Task: estimate the MS1 result for V2Ru (001) [Cmcm, no. 63] (slab thickness = 10.5 Å).
Answer: DOS within ~0.2 eV of E_F 0.950 states/eV per atom

Q: What does hybrid DFT (HSE06) give for Hf6FeNi [I4/mmm]?
A: The DOS within ~0.2 eV of E_F is 0.752 states/eV per atom.